Calculated properties

ZnBaSi2N4 [No. 82] by PET-MAD-S 1.6 (machine-learned potential) (remark: without LO-TO splitting) → top optical phonon 933 cm-1
ordered ZnSe0.5Te0.5 [No. 122] by r²SCAN (remark: without LO-TO splitting) → top optical phonon 209 cm-1